{"compound": "SrBiO2Br (010)", "space_group": "P2_1/m, #11", "system": "8.5 Å thick film", "method": "LDA", "theoretical direct band gap [eV]": 3.151}
{"compound": "HfPt2O6 (11-20)", "space_group": "P-31m, #162", "system": "10.4 Å thick film", "method": "HISS", "theoretical direct band gap [eV]": 2.448}
{"compound": "R-Nb2O5 (010)", "space_group": "C2/m, #12", "system": "7.6 Å thick film", "observed": "bulk Nb2O5 (orthorhombic, Pbam): band gap 3.5 eV", "method": "HSE03", "theoretical direct band gap [eV]": 4.259}
{"compound": "Cu2SnS2Se", "space_group": "Cmc21", "system": "(110) surface, 11.6 Å film", "method": "HLE17", "theoretical direct band gap [eV]": 0.278}
{"compound": "CsNaMgO2", "space_group": "C2/c", "system": "(001) surface, 9.7 Å film", "method": "r²SCAN", "theoretical direct band gap [eV]": 2.022}
{"compound": "stannite Cu2CdSiTe4", "space_group": "I-42m", "method": "LDA", "theoretical direct band gap [eV]": 0.438}
{"compound": "BaZn2Sb2 (11-20)", "space_group": "P-3m1, #164", "system": "6.8 Å thick film", "method": "HSE", "theoretical direct band gap [eV]": 1.247}
{"compound": "WO2F2", "space_group": "Cc, #9", "system": "2D sheet, layer number N = 1", "method": "rev-vdW-DF2", "theoretical direct band gap [eV]": 3.043}